DFT results

[r2SCAN+rVV10] amorphous Sn67In19Al8Zn6 oxide (remark: a learned potential made the glass): density = 6.477 g/cm³, Young's modulus = 127 GPa, mean coordination of the cations = 5.75, mean bond length = 2.066 Å, formation energy = -1.86 eV/atom
[r2SCAN with HSE06's shift] (In2O3)0.274(SnO2)0.357(HfO2)0.191(ZnO)0.178 glass (remark: a learned potential made the glass): refractive index at 633 nm = 2.068